Computed values

| Formula | Space group | System | Theory | Remark | Result |
|---|---|---|---|---|---|
| Li₂PNO₂ | Cmc2₁ | (010) plane strained biaxially by +3%, remaining dimensions unchanged | revPBE+D3(BJ) | - | energy relative to the unstrained structure 11.93 meV atom⁻¹; avg. in-plane stress (+ = tension) 6.324 GPa |
| CaHfNi₄Si₄ | C2/m | +2% [100] uniaxial strain, lateral dimensions fixed | PET-OMat-S (machine-learned potential) | - | energy relative to the unstrained structure 4.063 meV atom⁻¹; uniaxial stress (tension positive) 4.442 GPa |
| Rb₃Ca₂Cl₇ | I4/mmm | under biaxial strain of +2% in the (110) plane | PET-MAD-S 1.6 (machine-learned potential) | - | energy relative to the unstrained structure 2.691 meV atom⁻¹; avg. in-plane stress (+ = tension) 0.651 GPa |
| PdS2 | Pbca | -2.4% biaxial strain in the (001) plane | PBE+D3(BJ) | doubtful | energy relative to the unstrained structure 11.34 meV atom⁻¹ |
| Zr₂Ag | I4/mmm | +2% uniaxial deformation along [100] | MACE-MPA-0 (machine-learned potential) | - | energy relative to the unstrained structure 1.823 meV atom⁻¹; uniaxial stress (tension positive) 1.385 GPa |
| GaAl3O6 | R3 | -1.5% biaxial strain in the (11-20) plane | PET-MAD-S 1.6 (machine-learned potential) | - | energy relative to the unstrained structure 6.090 meV atom⁻¹; avg. in-plane stress (+ = tension) -7.585 GPa |
| PbZnSe₂ | - | ultrathin sheet, both in-plane lattice constants changed by +1.5% | GGA-PBE | - | energy relative to the unstrained structure 3.471 meV atom⁻¹; average in-plane stress (tensile positive) 1.062 N/m |
| Pb₂CGe | P4̄m2 | +0.75% shear deformation between [001] and [100] | PET-OMat-S (machine-learned potential) | - | energy relative to the unstrained structure 0.152 meV atom⁻¹; σ_shear 0.243 GPa |
| Co₈Si₃Ge | Pm | -1% uniaxial deformation along [010] | MACE-MPA-0 (machine-learned potential) | - | energy relative to the unstrained structure 0.830 meV atom⁻¹; uniaxial stress (tension positive) -2.438 GPa |
| TiHfCN | P4/mmm | under biaxial strain of -2.4% in the (100) plane | SevenNet-l3i5 (machine-learned potential) | - | energy relative to the unstrained structure 24.38 meV atom⁻¹; avg. in-plane stress (+ = tension) -15.09 GPa |
| M'-type YTaO₄ | - | under biaxial strain of +1% in the (010) plane | PET-OMat-S (machine-learned potential) | - | energy relative to the unstrained structure 2.540 meV atom⁻¹; avg. in-plane stress (+ = tension) 3.173 GPa |
| GeSi3O8 | Immm | +1.5% shear strain between [010] and [001] | MACE-MPA-0+D3(BJ) (machine-learned potential) | - | energy relative to the unstrained structure 0.569 meV atom⁻¹; σ_shear 1.460 GPa |
| Sr2MgB2O6 | C2/m | -1.5% biaxial strain in the (010) plane | MACE-MPA-0 (machine-learned potential) | - | energy relative to the unstrained structure 3.540 meV atom⁻¹; avg. in-plane stress (+ = tension) -3.344 GPa |
| HfTiNbN3 | P3m1 | -0.8% biaxial strain in the (0001) plane | PET-MAD-S 1.6 (machine-learned potential) | - | energy relative to the unstrained structure 1.332 meV atom⁻¹; avg. in-plane stress (+ = tension) -2.534 GPa |
| ScInN₂ | R3̄m | -1.2% uniaxial deformation along [11̄00] | PET-MAD-S 1.6+D3(BJ) (machine-learned potential) | - | energy relative to the unstrained structure 1.846 meV atom⁻¹; uniaxial stress (tension positive) -4.203 GPa |
| LiBiTi2O6 | R3 | -2% biaxial strain in the (0001) plane | r²SCAN | - | energy relative to the unstrained structure 8.186 meV atom⁻¹; avg. in-plane stress (+ = tension) -5.860 GPa |
| zinc-blende ZnS | F-43m | -1% biaxial strain in the (001) plane | CHGNet 0.3.0 (machine-learned potential) | - | energy relative to the unstrained structure 0.910 meV atom⁻¹; avg. in-plane stress (+ = tension) -0.669 GPa |
| rutile TiO2 | P42/mnm | +1% uniaxial strain along [100] | rigid-ion Morse (force field) | - | energy relative to the unstrained structure 0.838 meV atom⁻¹; uniaxial stress (tension positive) 2.553 GPa |
| MoSeTe | P6̄m2 | +3.6% shear deformation between [112̄0] and [11̄00] | optB88-vdW | - | energy relative to the unstrained structure 5.103 meV atom⁻¹; σ_shear 1.861 GPa |
| Ge₂N₂O | Cmc2₁ | (100) plane strained biaxially by -3.6%, remaining dimensions unchanged | SevenNet-l3i5 (machine-learned potential) | - | energy relative to the unstrained structure 22.54 meV atom⁻¹; avg. in-plane stress (+ = tension) -7.254 GPa |
| MnSn2 | I4/mcm | -1% uniaxial strain along [100] | PET-OMat-S (machine-learned potential) | - | energy relative to the unstrained structure 0.866 meV atom⁻¹; uniaxial stress (tension positive) -1.501 GPa |
| α-HgI₂ | P4₂/nmc | under biaxial strain of +2.4% in the (001) plane | vdW-DF-cx | doubtful: it relaxed to a cell whose proportions differ from the given one's by over 8% | energy relative to the unstrained structure 1.890 meV atom⁻¹; avg. in-plane stress (+ = tension) 0.284 GPa |
| CsLiCrO₄ | F4̄3m | under biaxial strain of -3% in the (111) plane | PET-MAD-S 1.6 (machine-learned potential) | - | energy relative to the unstrained structure 8.330 meV atom⁻¹; avg. in-plane stress (+ = tension) -2.343 GPa |
| Tl₂GeCl₃I₃ | R3m | (0001) plane strained biaxially by +3%, remaining dimensions unchanged | rev-vdW-DF2 | - | energy relative to the unstrained structure 4.987 meV atom⁻¹; avg. in-plane stress (+ = tension) 0.858 GPa |